Simulation summary

## the reaction RuOF4(g) + 2 NH3(g) → Ru(s) + N2(g) + H2O(g) + 4 HF(g)
RPBE//rev-vdW-DF2 results
remark: this method missed its lab check, putting depositions too far uphill
electronic reaction energy: -2.98 eV
reaction free energy with each gas at 1 bar (200 °C): -5.10 eV
reaction free energy with each gas at 1 bar (300 °C): -5.50 eV
reaction free energy with each gas at 1 bar (400 °C): -5.91 eV

## the reaction Mo((CH3)3CN)2Cl2(g) + 1/2 N2H4(g) → Mo(s) + 2 CH3C(CH2)CH3(g) + H2(g) + 3/2 N2(g) + 2 HCl(g)
optB88-vdW//rev-vdW-DF2 results
remark: this method missed its lab check, putting depositions too far uphill
electronic reaction energy: 2.94 eV
reaction free energy with each gas at 1 bar (200 °C): -1.16 eV
reaction free energy with each gas at 1 bar (300 °C): -1.88 eV
reaction free energy with each gas at 1 bar (400 °C): -2.60 eV

## the reaction Rh(CH2CHCH2)3(g) + 15/2 HCHO(g) → Rh(s) + 9/2 C2H4(g) + 15/2 CO(g) + 6 H2(g)
rev-vdW-DF2 results
remark: this method missed its lab check, putting depositions too far uphill
electronic reaction energy: 3.27 eV
reaction free energy with each gas at 1 bar (200 °C): -4.22 eV
reaction free energy with each gas at 1 bar (300 °C): -5.52 eV
reaction free energy with each gas at 1 bar (400 °C): -6.83 eV

## the reaction Ir(acac)3(g) + 69/2 O3(g) → Ir(s) + 15 CO2(g) + 69/2 O2(g) + 21/2 H2O(g), acac: acetylacetonate
RPBE//rev-vdW-DF2 results
remark: this method missed its lab check, putting depositions too far uphill
electronic reaction energy: -122.44 eV
reaction free energy with each gas at 1 bar (200 °C): -139.06 eV
reaction free energy with each gas at 1 bar (300 °C): -142.60 eV
reaction free energy with each gas at 1 bar (400 °C): -146.06 eV